DFT results

- Si hopping along Si⁰-Si³⁺-O at a Si(110)/SiO2 interface, model H (entry 17: Si-Si 2.34 Å, Si-O-Si 129°) at -3.0% strain: HSE06 (VASP, on relaxed structures, cutoff ev: 600, fock grid: Normal, force limit: 0.015) final-state energy relative to the initial state of the hop -0.330 eV
- B diffusion hop along the Se_O–Si⁴⁺–O path in Si(001)/SiO₂ interface model B (around site 27, ∠Si–O–Si = 153° and 144°): r2SCAN (VASP, relaxed, repeats: 2x1x1, spin orbit: False) final-state energy relative to the initial state of the hop 1.16 eV
- Ga migrating via a Si⁴⁺-O-Si⁴⁺ linkage (across linkage 47, Si-O-Si 167°) in an amorphous SiO₂ network with one oxygen atom missing: r2SCAN (VASP, on a learned potential's structure, spin orbit: False) final-state energy relative to the initial state of the hop -1.06 eV
- Si hopping along Si³⁺-Ge(for O)-Si⁴⁺ at a Si(001)/SiO2 interface, model A (across 1: Si-O-Si 118°) at +0.3% strain: PET-MAD (a learned potential) final-state energy relative to the initial state of the hop -0.580 eV
- atom of arsenic migrating across linkage 30 (Si²⁺-O-Si³⁺, bond angle of 171 degrees) at a rough, +6.0%-strained interface between Si(001) and SiO₂: HSE06 (VASP, on relaxed structures, arrangements: 3) final-state energy relative to the initial state of the hop 0.000 eV
- Te diffusion via the Ge-Si²⁺-O path (Ge on the Si⁰ site) at the SiO₂/Si(001) interface (model B, -1.5% strain, entry 21, d(Si-Si) = 2.35 Å, ∠Si-O-Si = 142°): DFT-HSE06 final-state energy relative to the initial state of the hop 1.58 eV
- Si migration along the Si⁰-Si²⁺-NH path (NH replacing O) at the Si(001)/SiO₂ interface (model A, entry 19, Si-Si bond length 2.35 Å, Si-O-Si bond angle 139°): HSE06 (CP2K, on relaxed structures, arrangements: 3) final-state energy relative to the initial state of the hop -0.710 eV
- B hop along Si²⁺-O-Si³⁺ at Si(001)/SiO₂ (interface model B, across site 19, ∠Si-O-Si = 148°, ε = +4.2%): HSE06 (VASP, on a learned potential's structure, mesh: 2) final-state energy relative to the initial state of the hop 0.920 eV
- Ge hopping along Si⁰-Si³⁺-O at a Si(110)/SiO2 interface, model A (entry 8: Si-Si 2.34 Å, Si-O-Si 134°): DFT-HSE06 final-state energy relative to the initial state of the hop -0.330 eV
- O hopping along Si⁰-Si²⁺-O at a Si(001)/SiO2 interface, model A (entry 30: Si-Si 2.39 Å, Si-O-Si 141°) at +3.0% strain: r2SCAN (CP2K, on a learned potential's structure, repeats: 2x2x1) final-state energy relative to the initial state of the hop 4.92 eV
- Si hopping along Si⁴⁺-S(for O)-Si⁴⁺ in amorphous SiO2, model B (across 9: Si-O-Si 129°) at -3.9% strain with charge +1: HSE06 (VASP, on a learned potential's structure) final-state energy relative to the initial state of the hop 0.260 eV
- P hopping along Si³⁺-O-Si⁴⁺ at a Si(110)/SiO2 interface, model A (across 19: Si-O-Si 143°) at +3.5% strain: DFT-HSE06 final-state energy relative to the initial state of the hop 0.09 eV, migration energy 0.13 eV
- O→Si⁴⁺→CH₂ hop of P around site 28 in Si(001)/SiO₂ interface model A (CH₂ on the O site, Si-O-Si bond angles of 148° and 148°): DFT-HSE06 final-state energy relative to the initial state of the hop -0.960 eV
- H hopping along Si⁰-Si²⁺-O at a Si(001)/SiO2 interface, model A (entry 30: Si-Si 2.39 Å, Si-O-Si 141°) at +1.0% strain with charge +1: HSE06 (VASP, on relaxed structures, repeats: 2x1x1) final-state energy relative to the initial state of the hop 0.170 eV
- C diffusion via the O–Si⁴⁺–O path around site 8 (∠Si–O–Si = 129° and 153°) in Si(110)/SiO₂ interface model A at a strain of +4.0%: HSE06 (CP2K, on relaxed structures, mesh: 1, relaxer: hse06) final-state energy relative to the initial state of the hop -0.250 eV